Computed values

Formula  Symmetry  Theory  Result
Sc2Fe2Ge2C  No. 12  r2SCAN  first-neighbor distance r(Fe–C) 1.84 angstrom; first-neighbor distance r(Sc–C) 2.39 angstrom; first-neighbor distance r(Fe–Ge) 2.40 angstrom
RbPuBr5  No. 15  r²SCAN+rVV10  E above hull 52 meV per atom; atomization energy per atom 3.40 eV per atom; theoretical density 4.91 g/cm3; formation energy with SOC -1.703 eV per atom